[HSE] CdMgZn3O5 in P1, -1.2% uniaxial deformation along [010]: lattice constant a = 4.711 Å, b = 5.647 Å, lattice constant c = 5.744 Å, density ρ = 5.395 g/cm³, nearest-neighbor distance averaged over all atoms = 1.995 Å, min. O–1NN distance = 1.960 Å
[r²SCAN] Ti2Ag in I4/mmm: lattice constant a = 2.942 Å, lattice constant c = 11.84 Å, density ρ = 6.598 g/cm³, nearest-neighbor distance averaged over all atoms = 2.830 Å, min. Ag–1NN distance = 2.907 Å, longest Ag–X distance (X = first-shell neighbor) = 2.942 Å; vs measured: a = 2.96, c = 11.85 Å (MoSi2 type (C11b), converted to the accepted unit cell)